formula, space group, functional, width of the hyperbolic range of photon energy [eV], chroma C*, lightness L*, redness a*, yellowness b*, least plasma energy over polarisations [eV]
Ca2Au10Bi3, "R3m, no. 160", r²SCAN+rVV10, 0.00, 0.0, 80, 0.00, 0.0, 1.91
Nb4InC2As, "P-6m2, no. 187", DFT (r2SCAN), 0.00, 3, 76.5, -2, 1, 2.61
SrNi2Al5, "Immm, no. 71", DFT (r2SCAN), 0.00, 2, 76, -2, 0.0, 4.15
Ca3N, P-3m1, r²SCAN+rVV10, 0.26, 36, 69, -7, 35, 0.56
Ti8C3N4, "P4332, no. 212", r²SCAN+rVV10, 0.00, 12, 74, 7, 10, 2.00
Pt5TlP, "P4/mmm, no. 123", DFT (r2SCAN), 0.00, 2, 81, -2, 1, 3.29
HfW3N4, "Pm-3m, no. 221", DFT (r2SCAN), 0.00, 15, 90, 5, 15, 7.54
ordered Mg1.5Zn0.5Ag3, "P4mm, no. 99", DFT (r2SCAN), 0.00, 8, 86.8, 7, -3, 7.37
Ti5VC3, "C2/m, no. 12", DFT (r2SCAN), 0.00, 8, 75, 0.00, 8, 1.80
Y2AuAl, Fm-3m, DFT (r2SCAN), 0.00, 2, 73.7, -2, 0.0, 4.11
TbTe (terbium monotelluride), "Fm-3m, no. 225", DFT (r2SCAN), 0.00, 39, 61, 13, 37, 5.97
Cu10In7, "C2/m, no. 12", DFT (r2SCAN), 0.00, 1, 84.9, 0.00, -1, 4.62